First-principles data

Crystal  Case  Functional  Remark  Segregation energy from its most stable site in bulk Cu (negative if bound) (mean per solute atom) [eV]
C at the asymmetric grain boundary (Σ75, 52.2°, (3 -4 0)/(2 -11 10)) in face-centered cubic Cu  lowest arrangement found, 8.34 solute atoms per nm²  RPBE  not checked against measurements; the solute changed the boundary's structure; a lower structure may exist  -1.27